Simulation summary

When NiSn in P6/mmm, #191 is calculated with HSE03 (remark: without LO-TO splitting), the highest zone-center phonon is 258 cm-1.